DFT results

Compound, Symmetry, System, Method, Remark, Specific surface energy [J/m²]
CuGaTe2, P3m1, "(11-20) surface, 8.5 Å film", PET-OMat-S (machine-learned potential), -, 0.22
Ag1 Pd1 Zr4, P4/mmm, "(110) surface, d_slab = 9.3 Å", PBEsol, -, 1.88
Mg2 Si1, P-62m, "(10-10) surface, d_slab = 6.1 Å", HSE06, doubtful: it includes the strain energy of another functional's geometry, 1.02
Cl2 Li1, P-1, "(100) surface, d_slab = 14.0 Å", PBEsol, -, 0.13
ScHfAg, Pnma, "(100) surface, 9.5 Å film", WC, doubtful: it includes the strain energy of another functional's geometry, 1.72
Co1 Fe2 Ni3, P-3m1, "(10-10) surface, d_slab = 6.4 Å", MACE-MPA-0 (machine-learned potential), -, 2.40
Ga1 Pt2 Sc2, Immm, "(100) surface, d_slab = 8.5 Å", HISS+SOC, doubtful: it includes the strain energy of another functional's geometry, 1.75
Cu2 Pt1, P-3m1, "(10-10) surface, d_slab = 6.9 Å", PBEsol, -, 2.02
As1 Bi2 Se1, R-3m, "(11-20) surface, d_slab = 10.2 Å", PBEsol, -, 0.39
CaFe2SiP, I4mm, "(100) surface, 5.8 Å film", PET-OMat-S (machine-learned potential), -, 1.72
S1 Sc1 Se1, P-1, "(100) surface, d_slab = 3.7 Å", PBEsol, -, 0.57
TlNiO3, Pnma, "(001) surface, 10.4 Å film", HSE06, doubtful: it includes the strain energy of another functional's geometry, 0.85